Computed values

- SrTaIr2Al [I-4m2], Si substituting for Al, 1 in 5: LDA density of states within about 0.4 eV of the Fermi energy 0.753 states/eV per atom
- Pd₃SbO₈ [R3̄m], neutral hydrogen interstitial (Hᵢ), 24-atom cell: r2SCAN density of states within about 0.4 eV of the Fermi energy 0.272 states/eV per atom
- Bi₈Pd₃Pt [R3̄], neutral platinum-on-bismuth antisite (Pt(Bi)) (next to 1 Bi and 3 Pd), 24-atom cell: r2SCAN+SOC density of states within about 0.4 eV of the Fermi energy 0.484 states/eV per atom
- ordered TaW₁.₅Mo₁.₅ [Pmm2], niobium incorporated on the molybdenum sublattice (Nb(Mo)) (next to 4 Mo, 2 Ta and 2 W), 1 in 12: PBEsol density of states within about 0.4 eV of the Fermi energy 0.477 states/eV per atom
- La₃CaSe₄ [Pm3̄m], neutral selenium vacancy (V(Se)) (next to 6 La), 32-atom cell: PBEsol density of states within about 0.4 eV of the Fermi energy 0.547 states/eV per atom
- V2Ir9Zn [P4/mmm], Cr substituting for V, 1 in 8: vdW-DF2 density of states within about 0.4 eV of the Fermi energy 0.797 states/eV per atom
- NbTi₄HfN₆ [P4mm]: rev-vdW-DF2 density of states within about 0.4 eV of the Fermi energy 0.411 states/eV per atom
- InHg₁₀Ba₃ [C2/m], tin incorporated on the mercury sublattice (Sn(Hg)) (10-fold site), 1 in 20: PBEsol density of states within about 0.4 eV of the Fermi energy 0.466 states/eV per atom
- Mo3ReS4Se4 [Pmm2], neutral H interstitial, 24-atom cell: BEEF-vdW density of states within about 0.4 eV of the Fermi energy 0.439 states/eV per atom
- AlCo₂Ge [P4/mmm], silicon incorporated on the germanium sublattice (Si(Ge)), 1 in 8: OFR2 density of states within about 0.4 eV of the Fermi energy 0.518 states/eV per atom
- W₄Ta₃ [I4/mmm], neutral tantalum vacancy (V(Ta)) (8-fold site), 35-atom cell: HISS density of states within about 0.4 eV of the Fermi energy 0.565 states/eV per atom
- NbTaC [P3m1], vanadium incorporated on the niobium sublattice, 11.1% V: r2SCAN density of states within about 0.4 eV of the Fermi energy 0.309 states/eV per atom
- BiSn₂Pt₉ [P4/mmm]: optPBE-vdW density of states within about 0.4 eV of the Fermi energy 0.508 states/eV per atom
- InPd₃ [Pm3̄m], bismuth incorporated on the palladium sublattice (Bi(Pd)), 1 in 24: TM density of states within about 0.4 eV of the Fermi energy 0.502 states/eV per atom
- D022 VAl3 [I4/mmm], Ca substituting for V, 1 in 9: r2SCAN density of states within about 0.4 eV of the Fermi energy 0.284 states/eV per atom
- ordered Ni₃Cu₂Al₀.₅Ga₀.₅ [C2/m]: PBEsol density of states within about 0.4 eV of the Fermi energy 0.505 states/eV per atom
- Sn2GeSi2 [C2/m], Al substituting for Ge, 1 in 6: r2SCAN density of states within about 0.4 eV of the Fermi energy 0.115 states/eV per atom
- Co₃Fe₁₃ [P4/mmm]: BEEF-vdW density of states within about 0.4 eV of the Fermi energy 0.699 states/eV per atom, DOS spin polarization near EF 6.79 %, maximum local spin moment 2.511 μ_B
- Al₉Y₂Ca [R3̄m], neutral yttrium-on-aluminum antisite (Y(Al)) (site 2 of 3), 48-atom cell: PBEsol density of states within about 0.4 eV of the Fermi energy 0.467 states/eV per atom
- WNb₃S₈ [Cm]: HSE06 density of states within about 0.4 eV of the Fermi energy 0.478 states/eV per atom
- TiNbMo6 [Amm2]: HISS density of states within about 0.4 eV of the Fermi energy 0.534 states/eV per atom
- Nb₃TiZr₃N₈ [R3̄m], neutral nitrogen vacancy (V(N)) (6-fold site), 30-atom cell: r2SCAN+SOC (remark: doubtful: the cells may differ in a second way, such as a distortion that only some of them made, so their differences needn't come from the stated change) density of states within about 0.4 eV of the Fermi energy 0.337 states/eV per atom
- Al₂IrHf [Cmcm]: MS1 density of states within about 0.4 eV of the Fermi energy 0.464 states/eV per atom
- La₄PTe₃ [C2/m]: r2SCAN density of states within about 0.4 eV of the Fermi energy 0.530 states/eV per atom